When In2AlSb3 (space group #59) is calculated with PET-MAD-S 1.6 (machine-learned potential), the ΔE_f is 0.01 eV/atom.